Compound  Symmetry  Case  Theory  Remark  Initial-state As 3d binding-energy shift from the perfect crystal (mean over 3 atoms 2.9 Å from the defect's centre) [eV]  Initial-state As 3d binding-energy shift from the perfect crystal (mean over 5 atoms 3.5 Å from the defect's centre) [eV]  Initial-state As 3d binding-energy shift from the perfect crystal (mean over 3 atoms 4.1 Å from the defect's centre) [eV]
cubic BAs  F-43m  Si on As's site next to Si on B's site, charge 0  r2SCAN  such values missed their lab check; one k-point can split like atoms by about 0.3 eV  0.15  -0.06  -0.13